Computed values

The (100) surface of CaNiRuGe₂ in I4̄m2 (4.0 Å thick film) was studied in r2SCAN+rVV10, where its surface energy γ equals 1.69 J/m2.
The (112̄0) surface of Ba₂PtPdGa₆ in R3̄m (13.1 Å thick film) was studied in DFT (r2SCAN) (remark: doubtful: the cells may differ in a second way, such as a distortion that only some of them made, so their differences needn't come from the stated change), where its surface energy γ equals 0.81 J/m2.
Within DFT-PBEsol, the (110) surface of HfZr₄N in P1̄ (11.1 Å thick film) is found to have a surface energy γ of 1.95 J/m2.
The (101̄0) surface of NiWP₂ in P6₃/mmc (11.5 Å thick film) was studied in hybrid DFT (HSE06) (remark: doubtful: it includes the strain energy of another functional's geometry), where its surface energy γ equals 1.98 J/m2.
Within MACE-MPA-0 (machine-learned potential), the (10-10) surface of PdAgSn2 in P-3m1 (10.8 Å film) is found to have a surface energy γ of 0.61 J/m2.
Within PET-OMAD-S (machine-learned potential), the (110) surface of NbCu2 in I4/mmm (9.6 Å film) is found to have a surface energy γ of 2.02 J/m2.
The (001) surface of NiSeS in P2₁3 (11.3 Å thick film) was studied in r2SCAN+rVV10 (remark: doubtful: it includes the strain energy of another functional's geometry), where its surface energy γ equals 0.53 J/m2.
Within DFT-PBEsol, the (101) surface of Y₃Ge₂ in P4/mbm (5.5 Å thick film) is found to have a surface energy γ of 1.50 J/m2.
Within DFT-PBEsol, the (100) surface of HfZrN₂O in I4mm (8.0 Å thick film) is found to have a surface energy γ of 1.16 J/m2.
The (001) surface of YFeAl₄ in Pmma (6.7 Å thick film) was studied in DFT (r2SCAN), where its surface energy γ equals 1.48 J/m2.
The (101̄1) surface of Ag₂CuAl₂ in R3̄m (7.4 Å thick film) was studied in hybrid DFT (HSE06) (remark: doubtful: it includes the strain energy of another functional's geometry), where its surface energy γ equals 1.00 J/m2.
Within PET-MAD-S 1.6 (machine-learned potential), the (112̄0) surface of NbMoN₂ in P6₃/mmc (5.8 Å thick film) is found to have a surface energy γ of 2.55 J/m2.
Within PET-OMat-S (machine-learned potential), the (11-20) surface of Ti2RhNiSb2 in R3m (10.5 Å film) is found to have a surface energy γ of 1.29 J/m2.
Within r2SCAN+SOC, the (100) surface of TaMo in P4/nmm (9.6 Å thick film) (remark: doubtful: it includes the strain energy of another functional's geometry) is found to have a surface energy γ of 3.52 J/m2.
Within hybrid DFT (HSE06), the (100) surface of Sb₄SeTe₅ in Imm2 (6.5 Å thick film) (remark: doubtful: it includes the strain energy of another functional's geometry) is found to have a surface energy γ of 0.14 J/m2.
Within PET-MAD-S 1.6 (machine-learned potential), the (100) surface of LaZn₂GaAl in Imm2 (10.5 Å thick film) is found to have a surface energy γ of 1.25 J/m2.